At the r2SCAN+rVV10 level, amorphous tantalum niobium hafnium germanium oxide (Nb/(Ta+Nb+Hf+Ge) = 0.31, Hf/(Ta+Nb+Hf+Ge) = 0.18, Ge/(Ta+Nb+Hf+Ge) = 0.12) (remark: a learned potential made the glass) shows a harmonic phonon specific heat at 500 K of 0.412 J/(g K) and a harmonic phonon specific heat at 600 K of 0.428 J/(g K). According to r2SCAN+rVV10, amorphous tin germanium zinc oxide (Ge/(Sn+Ge+Zn) = 0.27, Zn/(Sn+Ge+Zn) = 0.1) (remark: a learned potential made the glass) has a harmonic phonon specific heat at 100 K of 0.173 J/(g K), a harmonic phonon specific heat at 150 K of 0.256 J/(g K), a harmonic phonon specific heat at 200 K of 0.321 J/(g K), a harmonic phonon specific heat at 250 K of 0.371 J/(g K), a harmonic phonon specific heat at 300 K of 0.409 J/(g K) and a harmonic phonon specific heat at 400 K of 0.458 J/(g K). At the r2SCAN+rVV10 level, amorphous Nb60Ti19Hf13Zr8 oxide (remark: a learned potential made the glass) shows a minimum thermal conductivity at 300 K (Cahill-Pohl model) of 0.93 W/m·K, a high-temperature amorphous limit of thermal conductivity (Cahill–Pohl) of 1.0 W/m·K, a longitudinal acoustic velocity of 5.02 km/s and a shear sound velocity of 2.73 km/s. At the r2SCAN+rVV10 level, amorphous tantalum silicon oxide (Ta0.78Si0.22O2.39) (remark: a learned potential made the glass; this method failed its lab check; its conductivities tend to be low) shows a κ at 300 K in the Allen-Feldman model of 0.640 W/m·K and a thermal diffusivity α at 300 K of 0.308 mm²/s. According to r²SCAN, Ni-Ta metallic glass (43 at.% Ta, balance Ni) (remark: a learned potential made the glass; not converged) has a S(300 K) of 1.2 μV K⁻¹. According to HSE, a zirconium atom occupying a silicon site in a-Si3N4 (averaged over sites) (remark: this method missed its lab check in oxides; a learned potential made the glass) has a vertical transition level (-1 → 0) relative to the valence band maximum of 2.40 eV and an energy separation from the vertical -1 → 0 level up to the conduction band edge of 1.85 eV. At the r2SCAN+rVV10 level, a-Na4.7O63.9K5.3Ba3.1Al1.7P21.3 (remark: a learned potential made the glass) shows a harmonic phonon specific heat at 500 K of 0.819 J/(g K) and a harmonic phonon specific heat at 600 K of 0.864 J/(g K). According to r2SCAN+rVV10, a-GeSe (atomic ratio Ge:Se = 33.3:66.7) (remark: a learned potential made the glass; this method failed its lab check; its conductivities tend to be low) has a κ at 300 K in the Allen-Feldman model of 0.155 W/m·K and a thermal diffusivity α at 300 K of 0.123 mm²/s. According to r²SCAN, a-Ge-Se-Ga (35 at.% Se and 27 at.% Ga, balance Ge) (remark: a learned potential made the glass) has a static dielectric constant of 15.811. According to r2SCAN+rVV10, amorphous Al69La31 oxide (remark: a learned potential made the glass; this method failed its lab check; its conductivities tend to be low) has a vibrational thermal conductivity at 600 K in the Allen–Feldman model of 1.08 W/m·K. According to r2SCAN with HSE06's shift, a-Te-As-Sb (32 at.% As and 31 at.% Sb, balance Te) (remark: a learned potential made the glass) has a n at 1550 nm of 5.084. According to r2SCAN+rVV10, a-Se-Sb-Si (15 at.% Sb and 15 at.% Si, balance Se) (remark: a learned potential made the glass) has a harmonic phonon specific heat at 100 K of 0.213 J/(g K), a harmonic phonon specific heat at 150 K of 0.254 J/(g K), a harmonic phonon specific heat at 200 K of 0.276 J/(g K), a harmonic phonon specific heat at 250 K of 0.289 J/(g K), a harmonic phonon specific heat at 300 K of 0.298 J/(g K) and a harmonic phonon specific heat at 400 K of 0.307 J/(g K). At the HSE level, holes trapped by the film itself in a-SnO (atomic ratio Sn:O = 33.3:66.7) (remark: this method missed its lab check; a learned potential made the glass; often inside a band) shows a trap level σ over sites (vertical transition +1 → 0, energies from E_v) of 0.37 eV. At the r2SCAN+rVV10 level, a-SiCaBON (23.1 at.% Si, 17 at.% Ca, 3.5 at.% B, 32.1 at.% O and 24.2 at.% N) (remark: a learned potential made the glass) shows an average bond length d_avg of 2.059 Å and an energy of formation ΔE_f of -2.287 eV/atom. According to r2SCAN+rVV10, a-Se-As-Ge (17 at.% As and 14 at.% Ge, balance Se) (remark: a learned potential made the glass) has a ρ of 4.254 g/cm³, an E-modulus of 13.638 GPa, an average CN of 2.450, an average bond length d_avg of 2.397 Å and an energy of formation ΔE_f of -0.099 eV/atom. According to r²SCAN, amorphous niobium titanium lanthanum oxide (Ti/(Nb+Ti+La) = 0.4, La/(Nb+Ti+La) = 0.17) (remark: a learned potential made the glass) has a static dielectric constant of 28.100. According to r2SCAN with HSE06's shift, amorphous Ge14Sb9Te77 (remark: a learned potential made the glass) has a n at 1550 nm of 4.736. According to r2SCAN+rVV10, a-As-Se-Te-Ga (31 at.% Se, 24 at.% Te and 12 at.% Ga, balance As) (remark: a learned potential made the glass; this method failed its lab check; its conductivities tend to be low) has a κ at 300 K in the Allen-Feldman model of 0.145 W/m·K and a thermal diffusivity α at 300 K of 0.109 mm²/s. According to HSE, a gold atom occupying a silicon site in a-SiNO (atomic ratio Si:N:O = 40:40:20) (averaged over sites) (remark: this method failed its lab check in oxides; a learned potential made the glass; only 1 of 6 sites gave a value) has an effective on-site correlation energy U at charge -1 of 1.29 eV. At the r2SCAN+rVV10 level, amorphous Si81Al19 oxynitride with 48% N (remark: a learned potential made the glass; this method failed its lab check; its conductivities tend to be low) shows a κ at 300 K in the Allen-Feldman model of 1.20 W/m·K and a thermal diffusivity α at 300 K of 0.585 mm²/s. According to r2SCAN+rVV10, a-IZO (Zn:In = 74:26) (remark: a learned potential made the glass; this method failed its lab check; its conductivities tend to be low) has a vibrational thermal conductivity at 600 K in the Allen–Feldman model of 0.868 W/m·K. According to r2SCAN+rVV10, amorphous bismuth lead oxide (Pb/(Bi+Pb) = 0.32) (remark: a learned potential made the glass; the cells have voids) has an electronic dielectric constant ε_el of 5.00 and a static dielectric constant of 26.0. At the r²SCAN level, amorphous silicon sodium germanium aluminum oxide (Na/(Si+Na+Ge+Al) = 0.31, Ge/(Si+Na+Ge+Al) = 0.14, Al/(Si+Na+Ge+Al) = 0.06) (remark: a learned potential made the glass) shows a static dielectric constant of 5.843. At the HSE level, copper in an interstitial position in a-AlSiO (atomic ratio Al:Si:O = 25:12.5:62.5) (averaged over sites) (remark: this method missed its lab check; a learned potential made the glass; HSE06 spreads holes too much in silica; often inside a band) shows a vertical transition level (+1 → +2) relative to the valence band maximum of -0.43 eV and an energy separation from the vertical +1 → +2 level up to the conduction band edge of 6.17 eV. At the HSE level, a gold atom occupying an aluminum site in a-AlO (atomic ratio Al:O = 40:60) (averaged over sites) (remark: this method failed its lab check; a learned potential made the glass; only 3 of 6 sites gave a value) shows an effective on-site correlation energy U at charge 0 of 1.70 eV. According to r2SCAN+rVV10, a-Si0.562N0.438:H (11 at.% H, ρ = 2.552 g/cm³) (remark: a learned potential made the glass) has a harmonic phonon specific heat at 100 K of 0.204 J/(g K), a harmonic phonon specific heat at 150 K of 0.367 J/(g K), a harmonic phonon specific heat at 200 K of 0.513 J/(g K), a harmonic phonon specific heat at 250 K of 0.638 J/(g K), a harmonic phonon specific heat at 300 K of 0.740 J/(g K) and a harmonic phonon specific heat at 400 K of 0.889 J/(g K). At the r2SCAN+rVV10 level, amorphous As44In18S38 (remark: a learned potential made the glass; its conductivities tend to be high) shows a minimum thermal conductivity at 300 K (Cahill-Pohl model) of 0.41 W/m·K, a high-temperature amorphous limit of thermal conductivity (Cahill–Pohl) of 0.42 W/m·K, a longitudinal acoustic velocity of 3.11 km/s and a shear sound velocity of 1.69 km/s. According to r2SCAN+rVV10, amorphous TeO2 (remark: a learned potential made the glass; this method failed its lab check; its conductivities tend to be low) has a vibrational thermal conductivity at 600 K in the Allen–Feldman model of 0.605 W/m·K. At the r2SCAN+rVV10 level, amorphous silicon germanium aluminum oxide (Ge/(Si+Ge+Al) = 0.34, Al/(Si+Ge+Al) = 0.14) (remark: a learned potential made the glass; this method failed its lab check; its conductivities tend to be low) shows a vibrational thermal conductivity at 600 K in the Allen–Feldman model of 0.859 W/m·K. At the r2SCAN+rVV10 level, amorphous Zn73Al27 oxide (remark: a learned potential made the glass) shows a mean Born charge of Al of 2.66 e, a mean Born charge of O of -1.94 e and a mean Born charge of Zn of 2.04 e. According to r2SCAN+rVV10, amorphous Al89Si11 oxide (remark: a learned potential made the glass) has a harmonic phonon specific heat at 500 K of 1.01 J/(g K) and a harmonic phonon specific heat at 600 K of 1.07 J/(g K). According to r2SCAN+rVV10, a-SiCaON (35.3 at.% Si, 5.7 at.% Ca, 24.2 at.% O and 34.8 at.% N) (remark: a learned potential made the glass) has a ρ of 2.81 g/cm³.